When Ca on Sn's site in rutile SnO2 [P42/mnm] (charge 0, spin 1, about C2v symmetry, nucleus: Sn with 6 O at 1.99 to 2.08 Å, 4.78 Å from the atom with the most spin, mean of 2 alike) is calculated with DD-PBE0 on HSE06 geometries (remark: the isotropic part lacks core polarization), the isotropic ¹¹⁹Sn hyperfine coupling a is 6.32 MHz and the axial ¹¹⁹Sn hyperfine coupling b (A∥ = a + 2b) is 0.10 MHz.